Pt<sub>2</sub>Co<sub>3</sub>NiCu<sub>6</sub> (Cm) | EAM (force field) | volume: 11.6 Å³/atom
BaSr<sub>2</sub>Zn, (110)-oriented slab, about 8 Å thick (on the ordered crystal's own axes) | DFT-HSE06 | theoretical band gap: 0.00 eV
Ba<sub>2</sub>RhNi<sub>2</sub> (R-3m) | TM (remark: doubtful: it includes the strain energy of another functional's geometry) | energy of formation: -0.04 eV/atom
Ni3Sn2Sb2 (Cm), (010) surface, 10.1 Å film | DFT-HSE06 (remark: doubtful: it includes the strain energy of another functional's geometry) | surface energy: 0.96 J/m2
Ca<sub>5</sub>Mg (P4/mmm), neutral calcium vacancy (site 3 of 3), 24-atom cell | DFT-r2SCAN | mean outward shift of the defect site's first shell of neighbours: -0.033 Å | largest shift of a host atom: 0.072 Å
ZrSnS<sub>3</sub>Se (P3m1), antimony dopant on a tin site (site 1 of 2), 1 in 6 | r2SCAN+D3(BJ) | lattice constant a: 3.699 Å | lattice constant c: 24.03 Å | mean distance from the doped site to its 6 nearest neighbours: 2.633 Å | change in volume per atom: 0.236 %
BaCu<sub>2</sub>GaS<sub>4</sub> (I-42m) | r2SCAN+D3(BJ)-ATM+SOC | density of states within about 0.2 eV of the Fermi level: 0.481 states/eV per atom
Ta3Cu (Pm-3n), Zr substituting for Ta, 1 in 24 | r2SCAN+SOC | density of states within about 0.4 eV of the Fermi level: 1.063 states/eV per atom